DFT results

compound  system  functional  remark  result
a-SiO2 with 4.1 surface OH sites per nm²  band of the O-H stretch of hydrogen-bonded OH bonded to Ru and Si (one mode per cell) at the reacting site before the step O-H* + O-Ru(C5H5)* → (O)2Ru* + CpH (earlier: RuCp2 binds at O-H and loses Cp as CpH), simulation cell of 1.5 nm²  rev-vdW-DF2  such values missed their lab check in r2SCAN+rVV10; one small patch, and a learned potential made the glass  ν̃_harm 3161 cm^-1
trigonal lithium niobate  Mn at the Li position (Mn_Li)  DD-RSH-CAM  -  minimum Mn–O interatomic distance in charge state 0 2.09 angstrom; displacement of Mn from the lattice site in charge state 0 0.04 angstrom; minimum Mn–O interatomic distance in charge state -2 2.07 angstrom; displacement of Mn from the lattice site in charge state -2 0.05 angstrom
(Y, W) co-doped monoclinic ZrO2 (P21/c) with 6.25% Y and 3.12% W on the cation sites  zero pressure, one Zr29Y2WO64 SQS  r²SCAN  not checked against measurements  ⟨ε∞⟩ 4.86
monoclinic gallium(III) oxide  Ga-site vacancy complexed with Mg at the Ga position (V_Ga–Mg_Ga), Ga sites with 4 O at avg. 1.84 Å and 6 O at avg. 2.00 Å, spin moment 1 μB for charge +1 and 2 μB for charge 0, metastable state at charges +1 and 0  r²SCAN  the same atoms are lower as another defect; may be a broken-symmetry spin state; one charge is never the lowest (negative U); the pair isn't bound at some charges; the carrier changes its orbital on the way; such barriers missed their lab check, and real ones can be far lower  Eb,n (classical, CC diagram, q = +1 before capture) 0.97 eV
layered hexagonal (held flat) AlN with Si on 6.25% of the cation sites and compensating vacancies on 2.08% of the cation sites  clamped to the wurtzite phase's (0001) plane at +1% biaxial strain, one quasi-random Al44Si3N48 cell  PBEsol  not checked against measurements  lattice parameter a 3.135 angstrom; c-axis lattice parameter 4.361 angstrom
polar o-phase (Pca21) Hf0.5Zr0.5O2 (111) film with 6 layers of metal ions and vacuum on both sides  polar axis c, Hf and Zr in alternate planes, with 1 × (OH⁻ added on the positive face and H⁺ added on the negative face), doped with 2 La for Hf and 1 O vacancy per 45 Å² cell, dopants in the outermost cation layer at the polarization's negative face  LDA on r2SCAN+rVV10 geometries  not checked against measurements  reaction energy for La doping that consumes hexagonal La2O3 and yields monoclinic HfO2 -0.868 eV per La
the aqueous cleavage of the Si-Si bond of SiH2-Si on an edge of a ten-atom cage cut from silicon and capped with H, as on a (100) face (a cluster model of silicon) by HF  3 further explicit waters, etchant at 1 mol/L, associative path  ωB97M-V/SMD//B3LYP-D4  this method missed its lab check; the change with temperature is unreliable; rough, as its top isn't a saddle  ΔG‡(80 °C, largest rise from reactants or any earlier minimum) 103.8 kJ mol⁻¹; log10 k (Eyring, per bond, k in s⁻¹, 80 °C, 1 M etchant) -2.5
tungsten disulfide  primary knock-on tungsten atom, 2H phase, S coordination 6, 150 atoms, 0 K, r2SCAN+rVV10 a and c, recoil ~3° from the direction of one bond, toward the neighbour, 3° from the nearest bond, polar angle 130° from c, impact parameter 0.1 Å relative to the S atom 2.4 Å ahead, one trajectory, recoil energy 27.1 eV  RPBE on r2SCAN geometries  not checked against measurements  max. PE over trajectory frames (perfect lattice taken as zero) 20.91 eV
amorphous indium gallium oxide with an atomic In:Ga ratio of 1:2  O atom (bonded to 2 In and 1 Ga; 3.42 Å from the defect) at interstitial H (charge +1; as a hydroxyl; nearest metals Ga at 2.3 Å, In at 2.4 Å, In at 2.6 Å, Ga at 2.7 Å and In at 2.9 Å)  r²SCAN  not checked against measurements; a learned potential made the glass; without the cell's charged background, about 0.2 eV higher per unit of positive charge; with the core hole its sign may differ  O 1s BE shift (initial state only) vs. mean O BE of the defect-free film -0.75 eV; O 1s binding energy shift in the initial-state approximation, relative to the same atom without the defect 0.14 eV
intermediate in the aqueous cleavage of the Si-O bond of Si(OH)3-OH by water  2 further explicit waters, in pure water, associative path; at this point: adduct  B3LYP-D4/C-PCM  -  r(Si–O_leaving) 1.736 angstrom
vapor-phase conversion of Mo(C6H6)(CO)2 into MoH(C6H6)(OH)(CO)2 via H2O oxidative addition  -  transition-state theory with Eckart tunneling on PW6B95-D3(BJ)//ωB97X-D3(BJ)  the same calculation in ωB97M-V missed its lab check on rates; may be far slower at low pressure  log₁₀[k∞(100 °C)/(cm³ molec⁻¹ s⁻¹)] -18.9; log₁₀[k∞(200 °C)/(cm³ molec⁻¹ s⁻¹)] -17.7; log₁₀[k∞(300 °C)/(cm³ molec⁻¹ s⁻¹)] -16.9; log₁₀[k∞(400 °C)/(cm³ molec⁻¹ s⁻¹)] -16.3
amorphous In-Zn oxide (In:Zn = 1:2)  Zn atom (neighbours O at 1.91, 1.96, 2.01 and 2.01 Å; nearest metal In at 2.86 Å; 2.46 Å from the defect) at interstitial H (charge +1; as a hydroxyl; nearest metals Zn at 2.4 Å, Zn at 2.5 Å, Zn at 2.6 Å, In at 2.7 Å and Zn at 3.0 Å)  r²SCAN  such values missed their lab check; a learned potential made the glass  ⁶⁷Zn NQCC (C_Q) -17.2 MHz; EFG asymmetry parameter η 0.83
a single Zr adatom on bare GaN(10-10)  -  r2SCAN+rVV10  this method missed its lab check on metal adatoms; the adatom is metastable, as it's lower once it enters or rearranges the surface  adsorption energy referenced to the isolated gas-phase atom (negative if bound) -5.425 eV
monoclinic HfO2(010) between tungsten(110) electrodes  Hf atom (bonded to 5 O at 2.08 to 2.17 Å and 1 W at 3.18 Å; 4.3 Å from the defect's centre; 3.0 Å into the monoclinic HfO2(010) from the electrode's outer plane) at C on O's site (1.4 Å outside the electrode's outer plane) in a stack  LAK ΔSCF on r2SCAN geometries  atoms' shifts narrowly missed their lab check; one small model of the interface; atoms move off their sites; without the defect, a final state screened by an electron from the metal, up to 1 eV under the poorly screened one; a final state screened by an electron from the metal, up to 1 eV under the poorly screened one; the frozen core made Hf's shifts 21% too large in test molecules  Hf 4f core-level shift (CLS) referenced to the same atom in the defect-free cell -0.16 eV
OH-functionalized amorphous InGaZnO4 (6.9 groups/nm²)  reaction O-H* + SiMe3(NHSiMe3) → O-SiMe3* + SiMe3(NH2) (first ligand exchange), simulation cell of area 1.16 nm²  r2SCAN+rVV10  one patch of a glass that a learned potential made  pre-reaction HOMO level of the slab relative to E_vac -5.87 eV; energy of the slab's lowest unoccupied state relative to the vacuum level before reaction -4.00 eV; change in outward electric dipole moment per cell on forming the activated complex from the unreacted surface 0.34 e Å
bare Cu(111)  C atom (in C2H6N; bonded to 3 H and N; one of 4 alike) of the adsorbed product of the step Ti(NMe2)3* → Ti(NMe2)2* + NMe2* (earlier: Ti(NMe2)4 dissociates at its bond to NMe2), coverage 1.14 per nm²  PBEsol ΔSCF on r2SCAN+rVV10 geometries  not checked against measurements; the product may have lower forms  core-level C 1s binding-energy shift (relative to C bonded to 3 H and N in gaseous Ti(NMe2)4, a mean over 8 such atoms, after adding the adsorbate-free surface's work function) -0.75 eV